According to r2SCAN+D4, xenotime thulium phosphate (remark: the highest polar mode's) has a νTO(Γ) of 1073 cm^-1.
At the r2SCAN+D3 level, anosovite-type tantalum(V) nitride (remark: the highest polar mode's) shows a νTO(Γ) of 862 cm^-1.
According to BLYP, CaO (calcium oxide) has a νTO(Γ) of 247 cm^-1. In the lab, CaO (Fm-3m) shows a zone-centre TO phonon of 300 cm⁻¹ (infrared).
According to AM05, KTaO3 (Pm-3m) (remark: the highest polar mode's) has a νTO(Γ) of 519 cm^-1.
According to SCAN, cubic strontium titanate (remark: the highest polar mode's) has a νTO(Γ) of 547 cm^-1.
At the HSE06 hybrid DFT level, YAG (YAG) (remark: the highest polar mode's) shows a νTO(Γ) of 792 cm^-1.
At the RPBE level, chalcostibite CuSbS2 (Pnma) (remark: the highest polar mode's) shows a νTO(Γ) of 311 cm^-1.
At the AM05 level, ZnTe (zinc telluride) shows a νTO(Γ) of 177 cm^-1. When it is measured, the zone-centre TO phonon is 177 cm⁻¹ (zincblende, bulk sample).
At the r2SCANh level, rock-salt barium oxide shows a νTO(Γ) of 110 cm^-1. As measured, BaO (Fm-3m) has a zone-centre TO phonon of 155 cm⁻¹ (rocksalt).
According to PBE+D3, LiH (Fm-3m) has a νTO(Γ) of 682 cm^-1. Experiment gives it a zone-centre TO phonon of 583.97 cm⁻¹.
According to AM05, rock-salt SrO (Fm-3m) has a νTO(Γ) of 194 cm^-1. In experiments on SrO (Fm-3m), the zone-centre TO phonon is 227 cm⁻¹.
According to r2SCAN0, ceria (CeO2) (Fm-3m, cubic) has a νTO(Γ) of 272 cm^-1. In experiments on it, the zone-centre TO phonon is 274 cm⁻¹ (fluorite).
According to rev-vdW-DF2, diamond-cubic Ge (Fd-3m) has a νTO(Γ) of 277 cm^-1 and a zone-center LO phonon frequency of 277 cm^-1. When it is measured, the zone-centre TO phonon is 300.7 cm⁻¹ (diamond structure, 300 K, Raman line, Raman scattering) and the zone-centre LO phonon is 38 meV, or 306 cm⁻¹ (n-type and p-type, same value, electron tunneling spectroscopy).
According to HSE06 hybrid DFT, CsCl-type cesium iodide has a νTO(Γ) of 48.2 cm^-1. Experiment gives it a zone-centre TO phonon of 62 cm⁻¹ (infrared reflectivity oscillator fit).
According to r2SCANh, GaP (gallium phosphide) has a νTO(Γ) of 364 cm^-1. Experiment gives GaP (F-43m) a zone-centre TO phonon of 365 cm⁻¹ (zincblende, k = 0).
According to DFT (PBEsol), AlAs (aluminum arsenide) has a νTO(Γ) of 353 cm^-1. In the lab, it shows a zone-centre TO phonon of 361.7 cm⁻¹ (zincblende, 300 K).
According to revPBE+D3, Sc3CrO6 (R-3, rhombohedral) (remark: the highest polar mode's) has a νTO(Γ) of 620 cm^-1.
At the revPBE level, GaAs (gallium arsenide) shows a νTO(Γ) of 246 cm^-1. When GaAs (F-43m) is measured, the zone-centre TO phonon is 269 cm⁻¹ (300 K, Raman).
At the HSE06 hybrid DFT level, huebnerite manganese tungstate (remark: the highest polar mode's) shows a νTO(Γ) of 877 cm^-1.
At the DFT-LDA level, rock-salt europium sulfide shows a νTO(Γ) of 236 cm^-1. Measurements on it find a zone-centre TO phonon of 178 cm⁻¹ (300 K).
According to DFT (PBE), geikielite (magnesium titanate) (remark: the highest polar mode's) has a νTO(Γ) of 685 cm^-1.
According to DFT (PBE), SbSeI (antimony selenoiodide) (Pnma, orthorhombic) (remark: the highest polar mode's) has a νTO(Γ) of 211 cm^-1.
At the DFT (PBE) level, niningerite (magnesium sulfide) shows a νTO(Γ) of 223 cm^-1. In the lab, it shows a zone-centre TO phonon of 251 cm⁻¹ (NaCl type).
According to vdW-DF-cx, zinc-blende mercury selenide (F-43m, cubic) has a νTO(Γ) of 122 cm^-1. In experiments on HgSe (F-43m), the zone-centre TO phonon is 130 cm⁻¹ (zinc blende, 298 K, resonance Raman scattering).
According to optB88-vdW, rock-salt calcium selenide (Fm-3m, cubic) has a νTO(Γ) of 180 cm^-1. Experimentally, CaSe (Fm-3m) has a zone-centre TO phonon of 168 cm⁻¹.
According to revPBE, c-boron phosphide has a νTO(Γ) of 793 cm^-1. Experiment gives BP (F-43m) a zone-centre TO phonon of 101.7 meV (zincblende, 300 K).
According to r2SCAN+rVV10, KCl (potassium chloride) has a νTO(Γ) of 155 cm^-1. As measured, it has a zone-centre TO phonon of 142 cm⁻¹ (infrared reflectivity oscillator fit).
At the OFR2 level, γ-CuI (F-43m) shows a νTO(Γ) of 142 cm^-1. When it is measured, the zone-centre TO phonon is 126 cm⁻¹ (zincblende, k = 0).
At the B3LYP level, calomel (mercurous chloride) (remark: the highest polar mode's) shows a νTO(Γ) of 247 cm^-1.
According to r2SCAN meta-GGA, spinel ZnCr2S4 (Fd-3m) (remark: the highest polar mode's) has a νTO(Γ) of 370 cm^-1.
According to DFT (PBE), K3SbS4 (potassium thioantimonate) (Cmc2_1, orthorhombic) (remark: the highest polar mode's) has a νTO(Γ) of 358 cm^-1.
According to r2SCAN meta-GGA, α-sodium thiophosphate (remark: the highest polar mode's) has a νTO(Γ) of 560 cm^-1.